Simulation summary

formula  symmetry  case  expt.  functional  result
cubic lead hafnate  -  -  -  PBEsol  unit cell dimension a 4.107 Å; D_calc 10.39 g/cm3; ⟨dNN⟩ 2.224 Å; shortest bond length from O to its first coordination sphere 2.054 Å; longest O–X distance (X = first-shell neighbor) 2.054 Å
MgAl₂CGe  No. 156  -  -  PBE  unit cell dimension a 3.767 Å; length of lattice vector c 6.420 Å; D_calc 3.430 g/cm3; ⟨dNN⟩ 2.300 Å
NbWS₂Se₂  No. 187  -  -  PBE+D3(BJ)  unit cell dimension a 3.274 Å; length of lattice vector c 12.40 Å; D_calc 7.192 g/cm3; ⟨dNN⟩ 2.501 Å
TiCoNi₂Al₂  No. 38  at 4 GPa  -  r2SCAN  unit cell dimension a 4.035 Å; lattice parameter b 4.025 Å; length of lattice vector c 8.910 Å; D_calc 6.384 g/cm3; ⟨dNN⟩ 2.404 Å; shortest bond length from Ni to its first coordination sphere 2.379 Å
TiMoAl₆  No. 123  -1.2% biaxial strain in the (001) plane  -  PBEsol  unit cell dimension a 3.745 Å; length of lattice vector c 8.470 Å; D_calc 4.274 g/cm3; ⟨dNN⟩ 2.648 Å; shortest bond length from Mo to its first coordination sphere 2.648 Å; longest Mo–X distance (X = first-shell neighbor) 2.836 Å
NaCoAs3O9  Cc  -  -  PBE+U  unit cell dimension a 11.68 Å; lattice parameter b 7.078 Å; length of lattice vector c 10.28 Å; conventional unit cell angle β 92.50 deg
Co2ZnGe  Fm-3m  -  a = 5.74 Å (MnCu2Al type)  PBEsol  unit cell dimension a 5.659 Å; D_calc 9.377 g/cm3; ⟨dNN⟩ 2.451 Å
Sn₄S₇Se  No. 156  -  -  PBE+D3(BJ)  unit cell dimension a 3.688 Å; length of lattice vector c 23.37 Å; D_calc 4.695 g/cm3; ⟨dNN⟩ 2.597 Å; shortest bond length from Se to its first coordination sphere 2.686 Å; longest Se–X distance (X = first-shell neighbor) 2.686 Å